Simulation summary

Crystal & Symmetry & Case & Method & Remark & Result & measured \\
\hline
RhNb$_{2}$Ta$_{3}$ & P4/mmm, tetragonal & - & DFT-r2SCAN & - & density of states within about 0.2 eV of the Fermi level 0.805 states/eV per atom & - \\
high-temperature hexagonal Al$_{2}$BaO$_{4}$ & - & +1.2% uniaxial strain along [0001] & AK13 & doubtful & mean electron mass 1.75 electron masses & - \\
ordered Sr$_{5}$N$_{2}$Se$_{0.5}$S$_{1.5}$ & P1, triclinic & -2% biaxial strain in the (010) plane & MS0 & - & mean electron mass 0.34 electron masses & - \\
NpSi$_{3}$ & P4/mmm, tetragonal & - & DFT (LDA) & - & density of states within about 0.4 eV of the Fermi level 1.212 states/eV per atom; largest spin moment on one atom 1.906 μB & - \\
AlGaFe & I4mm, tetragonal & - & PET-OMat-S (machine-learned potential) & - & volume 13.0 Å³ per atom & - \\
InGa2AuP4 & P-42m & - & GFN1-xTB (tight binding) & - & volume 23.1 Å³ per atom & - \\
Ba2LaTaO6 & C2/m & - & DD-r2SCANH & - & computed smallest direct gap 5.975 eV & - \\
NbO & Pm$\bar{3}$m, cubic & +1.5% uniaxial strain along [111], other dimensions held & PET-OMAD-S (machine-learned potential) & - & energy relative to the unstrained cell 2.862 meV/atom; uniaxial stress, positive in tension 5.002 GPa & - \\
AlCr$_{2}$YO$_{6}$ & R3, rhombohedral & R3 order with 100% unlike pairs & DFT-r2SCAN & - & net moment 0.60 μB per atom & - \\
V5MnNi4 & P4/mmm & - & MACE-MPA-0 (machine-learned potential) & - & energy of formation -0.14 eV per atom & - \\
Kr & Fm$\bar{3}$m, cubic & at 4 GPa & rVV10 & - & mean electron mass 0.35 electron masses & Kr (solid, Fm-3m) at ambient pressure: electron mass = 0.5 m_e (from Wannier series of methyl iodide impurity, impurity absorption spectra) \\
NiVSi & Pnma, orthorhombic & - & PBEsol+SOC & - & density of states within about 0.4 eV of the Fermi level 0.786 states/eV per atom & - \\
SnRu$_{6}$Cr & P4/mmm, tetragonal & - & PBEsol+DMFT & - & largest lasting moment of a d shell in the paramagnet 0.324 μB; largest instantaneous moment of a d shell 2.045 μB; mass enhancement of the quasiparticles 1.270 & - \\
Co$_{2}$TaMg & Fm$\bar{3}$m, cubic & on the lattice of MgZrCo2 & DFT-PBEsol & - & density of states within about 0.2 eV of the Fermi level 0.529 states/eV per atom; mean Fermi velocity 3.354 10⁵ m/s; spin polarisation near the Fermi level 62.52 %; shear modulus (Hill average) 74.21 GPa; Young's modulus (Hill average) 188.8 GPa; elastic constant C11 225.5 GPa & - \\
RuSn2 & I4/mcm & - & DFT (LDA) & - & density of states within about 0.2 eV of the Fermi level 0.673 states/eV per atom & - \\
Hf2MoCo6Al3 & P4/mmm & +2.4% biaxial strain in the (001) plane & DFT-PBEsol & - & lattice constant a 3.056 Å; lattice constant c 17.08 Å; density 9.239 g/cm³; mean distance to the nearest neighbour 2.573 Å; shortest distance from Mo to its first shell of neighbours 2.573 Å; longest distance from Mo to its first shell of neighbours 3.056 Å & - \\